DFT results

Within DFT (r2SCAN), tetragonal Hf<sub>2</sub>TaIr (P4/mmm, No. 123) is found to have a reflectance (450 nm) of 44 %, a reflectance (550 nm) of 53 %, a reflectance (633 nm) of 60 % and a reflectance (650 nm) of 62 %.

LaPdSn4 (Cmcm) was studied in DFT (r2SCAN), where its nearest neighbours (Pd–Sn) equals 2.67 Å, its nearest neighbours (Sn–Sn) equals 3.12 Å and its nearest neighbours (La–Sn) equals 3.34 Å.

PtIn6Bi2 (P-62m) was studied in r2SCAN+rVV10, where its field gradient Vzz (Bi) equals -14.1 ×10²¹ V/m², its field gradient's asymmetry (Bi) equals 0.00, its quadrupole coupling size (Bi) equals 144 MHz and its highest NQR line (Bi) equals 24.0 MHz.

tetragonal CaAu<sub>5</sub>In (I-4m2, No. 119) was studied in DFT (r2SCAN), where its shear modulus equals 19.3 GPa, its Young's modulus equals 54.7 GPa, its Poisson ratio equals 0.41, its density equals 13.5 g/cm³, its hydrostatic bulk modulus equals 106 GPa and its universal anisotropy index equals 2.1.